{"formula": "4H-silicon carbide", "case": "H_i–V_C complex, 4H polytype, charge 0, spin 1/2, on the quasi-cubic site of C, about Cs symmetry, nucleus: Si with 4 C at 1.87 to 1.90 Å, 3.02 Å from the atom with the most spin, mean of 2 alike", "xc": "r2SCAN on HSE06 geometries", "net spin on the atom (in its Voronoi cell) [electrons]": 0.012}
{"formula": "β-Si3N4", "sg": "P63/m", "case": "Ti on Si's site next to a vacancy of N, charge 0, spin 1/2, on the N site with 3 Si at a mean 1.73 Å, about Cs symmetry, nucleus: Si with 3 N at 1.75 Å, 2.77 Å from the atom with the most spin", "xc": "DD-PBE0 on HSE06 geometries", "net spin on the atom (in its Voronoi cell) [electrons]": 0.091}
{"formula": "diamond cubic Si", "sg": "Fd-3m", "case": "Al on Si's site next to Zn on Si's site, charge 0, spin 1/2, about Cs symmetry, nucleus: Si with 4 Si at 2.36 to 2.37 Å, 3.82 Å from the atom with the most spin, mean of 2 alike", "xc": "r2SCAN on HSE06 geometries", "remark": "the cell is far too small for this state", "net spin on the atom (in its Voronoi cell) [electrons]": 0.016}
{"formula": "zinc-blende SiGe", "sg": "F-43m", "case": "interstitial Fe, an ordered alloy, charge +1, spin 3/2, about C3v symmetry, nucleus: Ge with 4 Si at 2.38 to 2.40 Å, 4.89 Å from the atom with the most spin", "xc": "r2SCAN on HSE06 geometries", "net spin on the atom (in its Voronoi cell) [electrons]": 0.032}
{"formula": "α-quartz SiO2", "sg": "P3221", "case": "Y on Si's site, charge 0, spin 1/2, about C1 symmetry, nucleus: Si with 4 O at 1.60 to 1.61 Å, 3.53 Å from the atom with the most spin", "xc": "hybrid DFT (HSE06)", "net spin on the atom (in its Voronoi cell) [electrons]": 0.000}
{"formula": "monoclinic HfO2", "sg": "P21/c", "case": "N on O's site next to interstitial H, charge +1, spin 1/2, on the O site with 3 Hf at a mean 2.08 Å, about C1 symmetry, nucleus: Hf with 6 O at 2.03 to 2.21 Å and 1 N at 2.50 Å, 2.5 Å from the atom with the most spin", "xc": "r2SCAN on HSE06 geometries", "remark": "this charge is never the stable one", "net spin on the atom (in its Voronoi cell) [electrons]": 0.019}
{"formula": "HZO", "sg": "Pc", "case": "Cu_Hf defect, polar orthorhombic phase, Hf and Zr in alternate (001) planes, charge +1, spin 2, about C1 symmetry, nucleus: Cu with 6 O at 1.94 to 2.22 Å, part of the defect and with the most spin", "xc": "r2SCAN on HSE06 geometries", "remark": "this charge is never the stable one; a lower, rearranged state exists", "net spin on the atom (in its Voronoi cell) [electrons]": 0.969}